Computed values

Q: What does DFT (r2SCAN) give for Tl2HgGeS4 (space group I-42m, #121)?
A: The magnetic moment is 0.00 μB per atom.

Q: What does r2SCAN+rVV10 give for BiZnF6 (space group R-3, #148)?
A: The magnetic moment is 0.00 μB per atom.

Q: What does hybrid DFT (HSE06) give for Ca(SCN)2 (space group C2/c, #15)?
A: The magnetic moment is 0.00 μB per atom.

Q: What does DFT (r2SCAN) give for Rb4SrCd4O7 (space group C2/c, #15)?
A: The magnetic moment is 0.00 μB per atom.

Task: estimate the r2SCAN+rVV10 result for LaB2C2 (space group P4/mbm, #127).
Answer: magnetic moment 0.00 μB per atom

Q: What does DFT (PBE) give for NaLiYbIn4 (space group P-6m2)?
A: The magnetic moment is 0.00 μB per atom.

Q: What does DFT (PBE) give for Cs2As2N (space group Fmmm, #69)?
A: The magnetic moment is 0.00 μB per atom.

Q: What does r2SCAN+rVV10 give for Sc2Rh6C (space group Fm-3m, #225)?
A: The magnetic moment is 0.00 μB per atom.

Task: estimate the DFT (PBEsol) result for LuPaTc2 (space group Fm-3m, #225).
Answer: magnetic moment 0.00 μB per atom

Q: What does r2SCAN+rVV10 give for CdGaCl5 (space group I-4)?
A: The magnetic moment is 0.00 μB per atom.

Q: What does DFT (r2SCAN) give for LaLuZn2 (space group Fm-3m, #225)?
A: The magnetic moment is 0.00 μB per atom.

Q: What does DFT (r2SCAN) give for Sc6FeTe2 (space group P-62m)?
A: The magnetic moment is 0.24 μB per atom.

Q: What does r2SCAN+rVV10 give for Cs2HgS2 (space group C2/m)?
A: The magnetic moment is 0.00 μB per atom.

Q: What does DFT (r2SCAN) give for GdNiB4 (space group Cmmm, #65) (remark: the magnetic order is undecided)?
A: The magnetic moment is 0.00 μB per atom.

Q: What does DFT (r2SCAN) give for Pd5H4 (space group I4/m, #87)?
A: The magnetic moment is 0.00 μB per atom.

Q: What does DFT (r2SCAN) give for Nb4CuGe (space group I422)?
A: The magnetic moment is 0.00 μB per atom.

Q: What does DFT (r2SCAN) give for PaRuSn (space group Pnma, #62)?
A: The magnetic moment is 0.00 μB per atom.

Task: estimate the DFT (r2SCAN) result for Cu2ZrSeS2 (space group Pmma).
Answer: magnetic moment 0.00 μB per atom

Task: estimate the DFT (r2SCAN) result for CsAu3 (space group Pmmm, #47).
Answer: magnetic moment 0.00 μB per atom

Q: What does r2SCAN+rVV10 give for CsNi3As3 (space group P63/m, #176)?
A: The magnetic moment is 0.00 μB per atom.

Q: What does optB86b-vdW give for Li2SnO2 (space group P21/m, #11)?
A: The magnetic moment is 0.00 μB per atom.

Task: estimate the DFT (r2SCAN) result for HfTiH3 (space group Cmme, #67) (remark: the magnetic order is undecided).
Answer: magnetic moment 0.09 μB per atom

Task: estimate the DFT (r2SCAN) result for HfTiSi (space group P4/nmm).
Answer: magnetic moment 0.00 μB per atom

Q: What does DFT (r2SCAN) give for Tl4Sn3O8 (space group P-3m1, #164)?
A: The magnetic moment is 0.00 μB per atom.